{"formula": "Pb8Ti15SiO48", "sg": "#8", "xc": "B3LYP", "ΔH_f [eV atom⁻¹]": -2.5}
{"formula": "BaAu11Zn", "sg": "C2/m", "case": "(001) surface", "xc": "RPBE", "ΔE_ads of undissociated CO at the RPBE level [eV]": -0.33}